First-principles data

[HSE06 hybrid DFT] Bi1 Ga1 Ge2 (I4̄2d, no. 122) (remark: doubtful: it includes the strain energy of another functional's geometry): formation enthalpy = 0.1 eV per atom